DFT results

| formula | case | functional | remark | result |
|---|---|---|---|---|
| clean (100)-oriented TiN surface | (2,4-dimethylpentadienyl)(ethylcyclopentadienyl)ruthenium adsorbed on a full inhibitor layer of trimethoxy(propyl)silane (bound by Si(nPr)(OMe)3 → SiC5H13O2* + CH3O*; 1.7 per nm²), in-plane cell area 1.78 nm², pressure of the gas 10 Pa | transition-state theory on rev-vdW-DF2//r²SCAN+rVV10 | not checked against measurements; its electronic state is in doubt; with estimated vibrations | log10 of the equilibrium fractional coverage by the intact molecule at 250 °C, ignoring reactions -10.5 |
| clean Ru(0001) | pinacolborane adsorbed, in-plane cell area 1.01 nm², pressure of the gas 10 Pa | transition-state theory on optB88-vdW//r²SCAN+rVV10 | not checked against measurements | log10 of the equilibrium fractional coverage by the intact molecule at 250 °C, ignoring reactions -6.4 |
| bare W(110) | HfCl4 adsorbed on a full inhibitor layer of trimethylamine (bound by NMe3 → C3H8N* + ½ H2; 3.4 per nm²), 1.48 nm² cell, gas at 10 Pa | transition-state theory on r²SCAN+rVV10 | not checked against measurements; it binds more strongly between the inhibitors; rates may be too high at low temperature; with estimated vibrations | log10 of the equilibrium fractional coverage by the intact molecule at 250 °C, ignoring reactions -8.5 |
| amorphous Al2O3 with 7.2 OH per nm² | trimethylaluminium adsorbed on a full inhibitor layer of bis(dimethylamino)dimethylsilane (bound by SiMe2(NMe2)2 + H* → SiC4H12N* + C2H7N; 1.8 per nm²), less one molecule per cell,, 1.11 nm² cell, gas at 10 Pa | transition-state theory on HSE06-D3(BJ)//r²SCAN+rVV10 | not checked against measurements; one patch of a glass that a learned potential made; the slab has a lower form; with estimated vibrations | log10 of the equilibrium fractional coverage by the intact molecule at 250 °C, ignoring reactions 0.0 |
| clean Cu(111) | tricarbonyl(trimethylenemethane)ruthenium adsorbed on a full inhibitor layer of benzenethiol (bound by PhSH → C6H5S* + ½ H2; 5.4 per nm²), in-plane cell area 1.48 nm², pressure of the gas 10 Pa | transition-state theory on rev-vdW-DF2//r²SCAN+rVV10 | not checked against measurements; with estimated vibrations | log10 of the equilibrium fractional coverage by the intact molecule at 250 °C, ignoring reactions -10.9 |
| clean Mo(110) | RuO4 adsorbed, in-plane cell area 1.12 nm², pressure of the gas 10 Pa | transition-state theory on rev-vdW-DF2//r²SCAN+rVV10 | this method missed its lab check on desorption | log10 of the equilibrium fractional coverage by the intact molecule at 250 °C, ignoring reactions 0.0 |
| amorphous Si3N4 with 4.3 NH2 and 4.3 NH per 100 Å² of surface | MoCl5 adsorbed on a full inhibitor layer of hexafluoroacetylacetone (enol) (bound by Hhfac + NH2* → C5HO2F6* + NH3; 1.7 per nm²), in-plane cell area 1.16 nm², pressure of the gas 10 Pa | transition-state theory on HSE06-D3(BJ)//r²SCAN+rVV10 | not checked against measurements; its electronic state is in doubt; one patch of a glass that a learned potential made; the slab has a lower form; with estimated vibrations | log10 of the equilibrium fractional coverage by the intact molecule at 400 °C, ignoring reactions -9.7 |
| SiOCH model surface of methylated a-SiO2 (2.8 Si-CH3/nm², 1.4 OH/nm²) | dimethylbis(methylcyclopentadienyl)hafnium adsorbed, in-plane cell area 1.45 nm², pressure of the gas 10 Pa | transition-state theory on ωB97M-V//r²SCAN+rVV10 | not checked against measurements; one patch of a glass that a learned potential made; the slab may have a lower form | log10 of the equilibrium fractional coverage by the intact molecule at 250 °C, ignoring reactions -6.2 |
| disordered RuO2/Ru(0001) with 3.8 OH nm⁻², a stand-in for ruthenium's native oxide | aniline adsorbed, in-plane cell area 1.57 nm², pressure of the gas 10 Pa | transition-state theory on r²SCAN+rVV10 | not checked against measurements; one patch of a glass that a learned potential made | log10 of the equilibrium fractional coverage by the intact molecule at 250 °C, ignoring reactions 0.0 |
| amorphous HfO2 with 6.7 OH per nm² | tetrakis(dimethylamido)hafnium adsorbed on a full inhibitor layer of butanethiol (bound by BuSH + OH* → C4H9S* + H2O; 3.3 per nm²), 1.19 nm² cell, gas at 10 Pa | transition-state theory on optB88-vdW//r²SCAN+rVV10 | not checked against measurements; one patch of a glass that a learned potential made; with estimated vibrations | log10 of the equilibrium fractional coverage by the intact molecule at 250 °C, ignoring reactions -5.2 |
| H-covered Si0.5Ge0.5(100)-(2×1) in which both atoms of every dimer carry one H each | aniline adsorbed, in-plane cell area 1.22 nm², pressure of the gas 10 Pa | transition-state theory on optB88-vdW//r²SCAN+rVV10 | not checked against measurements; one random arrangement of the alloy | log10 of the equilibrium fractional coverage by the intact molecule at 250 °C, ignoring reactions -7.9 |
| amorphous TiO2 with 4.1×10¹⁴ OH/cm² | MoO2Cl2 adsorbed on a full inhibitor layer of butylphosphonic acid (bound by BuPO3H2 + OH* → PC4H10O3* + H2O; 3.4 per nm²), less one molecule per cell,, in-plane cell area 1.46 nm², pressure of the gas 10 Pa | transition-state theory on optB88-vdW//r²SCAN+rVV10 | not checked against measurements; one patch of a glass that a learned potential made; the reference layer relaxed to a lower form; with estimated vibrations | log10 of the equilibrium fractional coverage by the intact molecule at 400 °C, ignoring reactions -7.1 |
| amorphous Ta2O5 with 4.7×10¹⁴ OH/cm² | MoCl5 adsorbed on a full inhibitor layer of butylphosphonic acid (bound by BuPO3H2 + OH* → PC4H10O3* + H2O; 4.7 per nm²), in-plane cell area 1.27 nm², pressure of the gas 10 Pa | transition-state theory on r²SCAN+rVV10 | not checked against measurements; one patch of a glass that a learned potential made; the slab has a lower form; with estimated vibrations | log10 of the equilibrium fractional coverage by the intact molecule at 400 °C, ignoring reactions -8.9 |
| bare C54-TiSi2(001) | MoO2Br2 adsorbed, 1.57 nm² cell, gas at 10 Pa | transition-state theory on rev-vdW-DF2//r²SCAN+rVV10 | not checked against measurements; includes a rearrangement of the surface; the slab has a lower form | log10 of the equilibrium fractional coverage by the intact molecule at 250 °C, ignoring reactions 0.0 |
| hydroxylated monoclinic ZrO2(-111), with 4.5 bridging OH per nm² | (ethylcyclopentadienyl)(pyrrolyl)ruthenium adsorbed, 1.33 nm² cell, gas at 10 Pa | transition-state theory on ωB97M-V//r²SCAN+rVV10 | not checked against measurements | log10 of the equilibrium fractional coverage by the intact molecule at 250 °C, ignoring reactions 0.0 |